Computed values

formula  symmetry  theory  result
triclinic ZnAl2Se3S  P1  r2SCAN with spin–orbit coupling  SOC-induced valence-band spin splitting 0.00 meV; coefficient α of the SOC-induced valence-band spin splitting 0.19 eV Å; conduction-band spin splitting Δ_c 0.00 meV; k-linear conduction-band spin-splitting coefficient 0.07 eV Å
monoclinic Tl2GeCl2F4  C2/m  r2SCAN with spin–orbit coupling  SOC-induced valence-band spin splitting 0.00 meV; coefficient α of the SOC-induced valence-band spin splitting 0.00 eV Å; conduction-band spin splitting Δ_c 0.00 meV; k-linear conduction-band spin-splitting coefficient 0.00 eV Å
monoclinic C2H12Cl6N6Sn  C2/c  r2SCAN with spin–orbit coupling  SOC-induced valence-band spin splitting 0.00 meV; coefficient α of the SOC-induced valence-band spin splitting 0.00 eV Å; conduction-band spin splitting Δ_c 0.00 meV; k-linear conduction-band spin-splitting coefficient 0.00 eV Å
Rb3P  P63/mmc  r2SCAN with spin–orbit coupling  SOC-induced valence-band spin splitting 0.00 meV; coefficient α of the SOC-induced valence-band spin splitting 0.00 eV Å; conduction-band spin splitting Δ_c 0.00 meV; k-linear conduction-band spin-splitting coefficient 0.00 eV Å
monoclinic K4GaBr7  C2  r2SCAN with spin–orbit coupling  SOC-induced valence-band spin splitting 8 meV; coefficient α of the SOC-induced valence-band spin splitting 0.07 eV Å; conduction-band spin splitting Δ_c 0.00 meV
rhombohedral Li4SrBi2  R-3m  r2SCAN with spin–orbit coupling  SOC-induced valence-band spin splitting 0.00 meV; coefficient α of the SOC-induced valence-band spin splitting 0.00 eV Å; conduction-band spin splitting Δ_c 0.00 meV; k-linear conduction-band spin-splitting coefficient 0.00 eV Å
tetragonal Ru2Si3  P-4c2  r2SCAN with spin–orbit coupling  SOC-induced valence-band spin splitting 0.00 meV; conduction-band spin splitting Δ_c 0.00 meV
γ-Zn3(PO4)2  -  r2SCAN with spin–orbit coupling  SOC-induced valence-band spin splitting 0.00 meV; coefficient α of the SOC-induced valence-band spin splitting 0.00 eV Å; conduction-band spin splitting Δ_c 0.00 meV; k-linear conduction-band spin-splitting coefficient 0.00 eV Å